Simulation summary

elementary step SiH2OH* + * → SiH2* + OH* on Ru(10-15) / optB88-vdW//rev-vdW-DF2 (remark: not checked against measurements; a bond is so stretched that an adsorbate may be little more than its pieces) / Δ_rE for separately adsorbed species: -0.02 eV
isolated K⁰–Sb⁰ atom pair, b = 0 trajectory on the lowest electronic state found, as a function of relative translational energy / scalar-relativistic ωB97M-V (remark: not checked against measurements) / distance of closest approach r_0 at E = 1000 eV: 0.601 Å / distance of closest approach r_0 at E = 3000 eV: 0.4072 Å